Computed values

PBE+D3(BJ) predicts that MoSeTe in R3m has an average volume per atom of 21.8 Å³/atom.
PBE+D3(BJ) gives 2H-SnS2 in P-3m1 an average volume per atom of 22.6 Å³/atom.